Simulation summary

huebnerite manganese(II) tungstate by r2SCAN+U → formation energy per atom -2.3 eV per atom; vs lab value: formation enthalpy -1305 kJ/mol (monoclinic, 298 K)
AlZrTe3Cl [P-3m1] by r2SCAN+D4 → formation energy per atom -1.1 eV per atom
cubic YPaO4 [Fd-3m] by SCAN → formation energy per atom -4.0 eV per atom
tetragonal SrCu2Si2 [I4/mmm] by r2SCANh → formation energy per atom -0.4 eV per atom
triclinic Ag24TcSb7O31F [P1] by r2SCAN → formation energy per atom -0.8 eV per atom
rhombohedral Y3PdCu [R3] by revTPSS → formation energy per atom -0.4 eV per atom
monoclinic rhodium monosilicide (RhSi) [P21/c] by r2SCAN → formation energy per atom -0.8 eV per atom; vs lab value: RhSi (P213): formation enthalpy -122.17 kJ/mol
triclinic MgCdPtO4 [P1] by HSEsol → formation energy per atom -1.4 eV per atom